ScAsSe in #139; SOGGA11; elastic constant C44: 34.56 GPa; Poisson's ratio (Hill average): 0.271; longitudinal speed of sound in a polycrystal: 5.420 km/s; transverse speed of sound in a polycrystal: 3.036 km/s; elastic Debye temperature: 373.2 K
Ba2ZrGeO6 in #123; rigid-ion Morse (force field); elastic constant C44: 108.9 GPa; Poisson's ratio (Hill average): 0.254; longitudinal speed of sound in a polycrystal: 7.020 km/s; transverse speed of sound in a polycrystal: 4.031 km/s; elastic Debye temperature: 560.2 K
La2CuO2 in I4/mmm; SevenNet-l3i5 (machine-learned potential); elastic constant C44: 7.66 GPa; Poisson's ratio (Hill average): 0.365
rubidium lithium magnesium selenide RbLiMgSe2 in #119; PET-OMAD-S (machine-learned potential); elastic constant C44: 8.49 GPa; Poisson's ratio (Hill average): 0.257; longitudinal speed of sound in a polycrystal: 3.427 km/s; transverse speed of sound in a polycrystal: 1.959 km/s; elastic Debye temperature: 220.2 K
intermetallic PtAgCu2 in #99; EAM (force field) (remark: doubtful: it relaxed to a cell whose proportions differ from the given one's by over 8%); elastic constant C44: 62.14 GPa; Poisson's ratio (Hill average): 0.355; longitudinal speed of sound in a polycrystal: 3.825 km/s; transverse speed of sound in a polycrystal: 1.811 km/s; elastic Debye temperature: 253.3 K
copper phosphide Cu2P in #225; DFT (PBEsol); elastic constant C44: 61.43 GPa; Poisson's ratio (Hill average): 0.336; longitudinal speed of sound in a polycrystal: 5.602 km/s; transverse speed of sound in a polycrystal: 2.783 km/s; elastic Debye temperature: 393.1 K
intermetallic PdPt5Fe2 in #139; EAM (force field) (remark: not the ground state); elastic constant C44: 100.9 GPa; Poisson's ratio (Hill average): 0.370; longitudinal speed of sound in a polycrystal: 4.567 km/s; transverse speed of sound in a polycrystal: 2.074 km/s; elastic Debye temperature: 289.6 K
intermetallic CoPtCu in #129; MACE-MPA-0 (machine-learned potential); elastic constant C44: 108.0 GPa; Poisson's ratio (Hill average): 0.306; longitudinal speed of sound in a polycrystal: 4.734 km/s; transverse speed of sound in a polycrystal: 2.501 km/s; elastic Debye temperature: 353.4 K
K2AsOF5 in #107; DFT (PBEsol); elastic constant C44: 9.03 GPa; highest zone-centre vibration of the computed cell: 846.2 cm⁻¹; Poisson's ratio (Hill average): 0.296; longitudinal speed of sound in a polycrystal: 3.166 km/s; transverse speed of sound in a polycrystal: 1.703 km/s; elastic Debye temperature: 226.2 K
wurtzite BeO in #186; DFT (PBEsol); elastic constant C44: 136.8 GPa; Poisson's ratio (Hill average): 0.213; longitudinal speed of sound in a polycrystal: 11.84 km/s; transverse speed of sound in a polycrystal: 7.149 km/s; elastic Debye temperature: 1237 K; vs expt.: C44 = 147.7 GPa (wurtzite, single crystal, 298 K, adiabatic), Poisson's ratio = 0.26 (ceramic), longitudinal speed of sound = 11.54 km/s (ceramic, 5.6% voids), transverse speed of sound = 7.411 km/s (wurtzite, 298 K, Hill average of single-crystal elastic constants, ultrasonic pulse), Debye temperature = 1260 K (hexagonal)
intermetallic ScTiCu4Al2 in #123; PET-OMat-S (machine-learned potential); elastic constant C44: 81.22 GPa; Poisson's ratio (Hill average): 0.305; longitudinal speed of sound in a polycrystal: 5.692 km/s; transverse speed of sound in a polycrystal: 3.015 km/s; elastic Debye temperature: 413.9 K
Sc2H2ClBr3 in #156; PET-MAD-S 1.6+D3(BJ) (machine-learned potential); elastic constant C44: 8.63 GPa; Poisson's ratio (Hill average): 0.240
Cd5ZnS4Te2 in P3m1; Stillinger-Weber (force field); elastic constant C44: 27.48 GPa; Poisson's ratio (Hill average): 0.292; longitudinal speed of sound in a polycrystal: 4.388 km/s; transverse speed of sound in a polycrystal: 2.376 km/s; elastic Debye temperature: 264.8 K
intermetallic MgAuIn in #216; SOGGA; elastic constant C44: 22.80 GPa; Drude plasma energy (mean over directions): 7.599 eV; resistivity times mean free path, ρλ (mean over directions): 9.837 10⁻¹⁶ Ω m²; Poisson's ratio (Hill average): 0.367; longitudinal speed of sound in a polycrystal: 3.520 km/s; transverse speed of sound in a polycrystal: 1.615 km/s
Hg3S2Se in R3m; SevenNet-0 (machine-learned potential); elastic constant C44: 9.51 GPa; Poisson's ratio (Hill average): 0.384; longitudinal speed of sound in a polycrystal: 2.894 km/s; transverse speed of sound in a polycrystal: 1.256 km/s; elastic Debye temperature: 138.6 K
copper mercury gallium sulfide CuHg2GaS4 in #82; DFT (PBEsol); elastic constant C44: 33.99 GPa; Poisson's ratio (Hill average): 0.349; longitudinal speed of sound in a polycrystal: 4.037 km/s; transverse speed of sound in a polycrystal: 1.943 km/s; elastic Debye temperature: 233.6 K
HfZr2SiO8 in #111; MACE-MPA-0 (machine-learned potential); elastic constant C44: 69.96 GPa; Poisson's ratio (Hill average): 0.344; longitudinal speed of sound in a polycrystal: 7.270 km/s; transverse speed of sound in a polycrystal: 3.545 km/s; elastic Debye temperature: 535.0 K
W2TiSi2C5 in #160; PET-MAD-S 1.6 (machine-learned potential); elastic constant C44: 77.48 GPa; Poisson's ratio (Hill average): 0.298; longitudinal speed of sound in a polycrystal: 6.685 km/s; transverse speed of sound in a polycrystal: 3.585 km/s; elastic Debye temperature: 524.1 K
Cu4SnSb10 in R3m; DFT (PBEsol); elastic constant C44: 12.74 GPa; Poisson's ratio (Hill average): 0.292; longitudinal speed of sound in a polycrystal: 3.084 km/s; transverse speed of sound in a polycrystal: 1.672 km/s; elastic Debye temperature: 176.5 K
intermetallic Mg2PtZn in #194; SevenNet-0 (machine-learned potential); elastic constant C44: 24.19 GPa; Poisson's ratio (Hill average): 0.364; longitudinal speed of sound in a polycrystal: 4.155 km/s; transverse speed of sound in a polycrystal: 1.923 km/s; elastic Debye temperature: 246.5 K
CaRhO6Br in #149; SevenNet-0 (machine-learned potential); elastic constant C44: 30.02 GPa; Poisson's ratio (Hill average): 0.315; longitudinal speed of sound in a polycrystal: 5.261 km/s; transverse speed of sound in a polycrystal: 2.734 km/s; elastic Debye temperature: 384.9 K
chromium hafnium arsenide CrHfAs2 in #164; PET-OMat-S (machine-learned potential); elastic constant C44: 110.9 GPa; Poisson's ratio (Hill average): 0.234; longitudinal speed of sound in a polycrystal: 4.736 km/s; transverse speed of sound in a polycrystal: 2.789 km/s; elastic Debye temperature: 348.1 K
Ga6P4AsSb in P3m1; DFT (PBEsol); elastic constant C44: 35.51 GPa; Poisson's ratio (Hill average): 0.260; Vickers hardness (empirical estimate): 6.280 GPa; longitudinal speed of sound in a polycrystal: 5.232 km/s; transverse speed of sound in a polycrystal: 2.979 km/s; elastic Debye temperature: 352.8 K
lead zinc telluride PbZnTe2 in #156; rVV10; elastic constant C44: 5.96 GPa; Poisson's ratio (Hill average): 0.316
Pb2CdS2Se in #139; PET-MAD-S 1.6 (machine-learned potential); elastic constant C44: 9.46 GPa; Poisson's ratio (Hill average): 0.329; longitudinal speed of sound in a polycrystal: 3.380 km/s; transverse speed of sound in a polycrystal: 1.708 km/s; elastic Debye temperature: 193.7 K
intermetallic Ti4TaRu3Al2 in #99; MACE-MPA-0 (machine-learned potential); elastic constant C44: 75.59 GPa; Poisson's ratio (Hill average): 0.327; longitudinal speed of sound in a polycrystal: 5.459 km/s; transverse speed of sound in a polycrystal: 2.769 km/s; elastic Debye temperature: 371.4 K
intermetallic Ti2MoIr in #225; r2SCAN meta-GGA; elastic constant C44: 80.28 GPa; Poisson's ratio (Hill average): 0.312; longitudinal speed of sound in a polycrystal: 5.746 km/s; transverse speed of sound in a polycrystal: 3.001 km/s; elastic Debye temperature: 404.6 K
Ga4B3P7 in #160; PET-OMAD-S (machine-learned potential); elastic constant C44: 55.93 GPa; Poisson's ratio (Hill average): 0.253; Vickers hardness (empirical estimate): 9.260 GPa; longitudinal speed of sound in a polycrystal: 6.925 km/s; transverse speed of sound in a polycrystal: 3.982 km/s; elastic Debye temperature: 520.4 K
FeCoAl2 in Fm-3m; DFT (PBEsol); elastic constant C44: 152.3 GPa; Poisson's ratio (Hill average): 0.231; longitudinal speed of sound in a polycrystal: 7.688 km/s; transverse speed of sound in a polycrystal: 4.548 km/s; elastic Debye temperature: 667.7 K
Cu3In3SeS5 in #157; PET-OMat-S (machine-learned potential); elastic constant C44: 11.61 GPa; Poisson's ratio (Hill average): 0.356; longitudinal speed of sound in a polycrystal: 4.178 km/s; transverse speed of sound in a polycrystal: 1.978 km/s; elastic Debye temperature: 234.9 K
intermetallic Mn2CoNi9 in #164; MACE-MPA-0 (machine-learned potential); elastic constant C44: 87.73 GPa; Poisson's ratio (Hill average): 0.285; longitudinal speed of sound in a polycrystal: 6.213 km/s; transverse speed of sound in a polycrystal: 3.409 km/s; elastic Debye temperature: 504.6 K
silver copper manganese oxide AgCuMn2O4 in #187; DFT (PBEsol) (remark: not the ground state); elastic constant C44: 15.66 GPa; largest spin moment on one atom: 3.453 μB